Computed values

Within DFT-HSE06, interstitial O in amorphous InGaZnO4 (at a site where it rests at charge 0 as a peroxide ion, with O bonded to Ga at 1.98 Å, Zn at 2.23 Å, In at 2.25 Å, and O bonded to Ga at 1.97 Å, Zn at 2.43 Å) (remark: a learned potential made the glass; not checked against measurements, and a related check on crystals missed; a single hole may be bound too weakly; one site in one model) is found to have a (0/-1) acceptor level below the conduction band of 1.23 eV, a (-1/-2) double acceptor level below the conduction band of 1.47 eV, a (0/-1) acceptor level above the valence band of 1.26 eV and a (-1/-2) double acceptor level above the valence band of 1.02 eV.